Computed values

LAK run on Ga2LaYO6 (space group R32) (remark: doubtful: it includes the strain energy of another functional's geometry) finished: energy of mixing from GaYO3 and GaLaO3 in the R-3c structure = 12.40 meV/atom